At the PBEsol level, CuGdOSe [P4/nmm] shows a magnetization M of 1.8 μB per atom. At the r²SCAN level, intermetallic HfPd2Cu [P4/mmm] shows an enthalpy of formation of -0.5 eV/atom. According to PET-OMAD-S (machine-learned potential), MgCdZnSe3 [Cm] (remark: without LO-TO splitting) has a maximum zone-center phonon frequency (no LO-TO splitting) of 282 cm^-1. At the r2SCAN+D3(BJ) level, BaRbCO3F [P-6m2] shows a V/N of 19 Å³/atom. At the PET-OMAD-S+D3(BJ) (machine-learned potential) level, GaKGeSe2S2 [C2] shows a bulk modulus B_0 of 22 GPa. According to r²SCAN, Sc4In3N7 (scandium indium nitride) [R-3m] has an enthalpy of formation of -1.2 eV/atom. At the LDA level, MoCl6 (molybdenum chloride) [P-31m] (at 0.5 GPa) shows a V/N of 21 Å³/atom. At the HSE06 level, CrLi2OBr5 [Cm] shows a highest spin magnetic moment among all atomic sites of 1.009 Bohr magnetons. According to PET-OMat-S (machine-learned potential), Ca2SF2 [P-3m1] (+1.5% shear strain between [0001] and [1-100]) (remark: without LO-TO splitting) has a maximum zone-center phonon frequency (no LO-TO splitting) of 319 cm^-1. At the PBEsol+SOC level, intermetallic Pt7Ni2 [P-31m] shows a magnetization M of 0.3 μB per atom. According to HSE06, HfTiN [P3m1] has a V/N of 14 Å³/atom. At the r2SCAN+D3(BJ)-ATM level, YGaAl2N4 (yttrium gallium aluminum nitride) [Pmm2] shows a static dielectric constant κ of 10. According to HISS, intermetallic Nb4MoAl [P4/mmm] has a DOS within ~0.2 eV of E_F of 0.487 states/eV per atom. According to LDA, Sn2HfSSe5 [P3m1] has a calculated band gap E_g of 0.3 eV. At the PET-OMat-S (machine-learned potential) level, Ti3Pt3Sn2Si (titanium platinum tin silicide) [P3m1] shows an enthalpy of formation of -0.9 eV/atom. At the TM level, B2AsSb [R3m] (+1.6% biaxial strain in the (0001) plane) shows a ΔE vs. the undeformed cell of 7.282 meV per atom and an average in-plane normal stress (+ tensile, − compressive) of 4.573 GPa. At the WC level, intermetallic Y2Au2In [Cmmm] shows a DOS within ~0.2 eV of E_F of 0.650 states/eV per atom. At the PET-OMAD-S (machine-learned potential) level, intermetallic Zr3Ga [Pm-3n] shows a G_Hill of 41.17 GPa, a polycrystalline Young's modulus (Hill) of 108.2 GPa, a stiffness matrix element C11 of 185.3 GPa, a stiffness matrix element C12 of 52.34 GPa, a stiffness matrix element C44 of 29.57 GPa and a ν_VRH of 0.314. According to r²SCAN, intermetallic BaSrZn [P4/mmm] has a bulk resistivity at room temperature of 40 uOhm cm. According to LDA, LaInO3 (lanthanum indium oxide) [R-3c] has a calculated band gap E_g of 3.1 eV. According to PET-OMAD-S (machine-learned potential), Ca4P2O [I4/mmm] has a V/N of 21 Å³/atom. According to PBEsol+D3(BJ), Mg5Se2Te3 [R3m] has a m_e* of 0.19 m₀. At the MACE-MPA-0 (machine-learned potential) level, intermetallic VRuAgZn [F-43m] (remark: doubtful: the cell is unstable against strain in DFT) shows a G_Hill of 19.63 GPa, a polycrystalline Young's modulus (Hill) of 56.46 GPa, a stiffness matrix element C11 of 167.1 GPa, a stiffness matrix element C12 of 145.6 GPa, a stiffness matrix element C44 of 29.34 GPa and a ν_VRH of 0.438. According to PBEsol, TiTaCN [Pmn21] has a lowest zone-center optical phonon frequency (negative if imaginary) of 138.6 cm^-1, an electron-phonon coupling parameter of 0.355 and an electron mean free path λ (300 K) of 7.286 nm.